DFT results

formula	symmetry	case	method	remark	heat of formation [eV/atom]
Sn4BiAs2	P1	-	rev-vdW-DF2	doubtful: it includes the strain energy of another functional's geometry	0.04
monoclinic Cd8SeS3Te4	C2, monoclinic	-	PBEsol+D3(BJ)	doubtful: it includes the strain energy of another functional's geometry	-0.42
tetragonal CdCrSi4O10	P4/ncc, tetragonal	-	vdW-DF-cx	doubtful: it includes the strain energy of another functional's geometry	-2.37
hexagonal CaPtSe3	P6_3/mmc, hexagonal	-	PBEsol	-	-0.69
Nb3PdO8	Cm	-	r2SCAN+rVV10	-	-2.38
orthorhombic RbAlS2	Ama2, orthorhombic	-	PBEsol	-	-1.29
tetragonal U2Rh2Ga	P4/mbm, tetragonal	-	rMS-RPBEl	doubtful: it includes the strain energy of another functional's geometry	-0.34
tetragonal MnFe3Al4	P4/mmm, tetragonal	-	r2SCAN+rVV10	-	-0.20
tetragonal BaLaFeNbO6	I-4, tetragonal	-	r2SCAN	-	-2.99
orthorhombic MgHg2Zn2Te5	C222_1, orthorhombic	-	SOGGA	-	-0.32
tetragonal Y3ZnGa2	I4/mmm, tetragonal	I4/mmm-ordered, unlike-pair fraction 67%	r2SCAN	-	-0.60
orthorhombic Co3Fe	Pmmn, orthorhombic	-	PBEsol	-	0.05
orthorhombic InGa6As5P2	Imm2, orthorhombic	-	vdW-DF-cx	doubtful: it includes the strain energy of another functional's geometry	-0.31
orthorhombic Au2HgSiSe4	Pmn2_1, orthorhombic	-	PBEsol	-	-0.13
orthorhombic Hf3NbCN3	Amm2, orthorhombic	-	TM	-	-1.56
monoclinic Sr2CaMgCu4Sb4	C2/m, monoclinic	-	PET-OMat-S (machine-learned potential)	-	-0.54